We ran DFT-HSE06 on the (10-10) surface of AlN (thickness t = 5.4 Å) and found that its E_vac − E_CBM is 2.77 eV. Measurements on AlN (P63mc) find an electron affinity of 1.9 eV.

When the (100) surface of PbSbS2Br in C2/m (thickness t = 20.5 Å) is calculated with DFT-PBE, the E_vac − E_CBM is 4.27 eV.

We ran PBE+D3(BJ) on the (010) surface of ordered Al0.5Ga0.5As in Cm (thickness t = 6.0 Å) (remark: doubtful: it includes the strain energy of another functional's geometry) and found that its E_surf is 0.86 J/m².

When the neutral point defect V_{W} in WGeSi in Cmcm (36-atom supercell) is calculated with rSCAN, the average DOS within approximately ±0.4 eV of the Fermi level is 0.132 states/eV per atom.

We ran PET-OMAD-S (machine-learned potential) on CuPt-ordered GaP0.5As0.5 and found that its V/N is 21.4 Å3/atom.

When the point defect Sb_{Si} (site 2 of 3) in ordered Zr0.25Ti0.75Si0.75Ge0.25 in Pm (+2.4% biaxial strain in the (001) plane (indexed on the ordered cell), 16.7% Sb doping) is calculated with DFT-r2SCAN, the average DOS within approximately ±0.4 eV of the Fermi level is 0.506 states/eV per atom.

We ran DFT-PBE on ordered Pt3Si1.5Ge0.5 in C2/m and found that its V/N is 15.7 Å3/atom.

We ran DFT-PBE on a neutral Ni-on-Pt antisite in FePtNi6 in P4/mmm (32-atom cell, from the pure elements) and found that its formation energy E_f is 0.34 eV.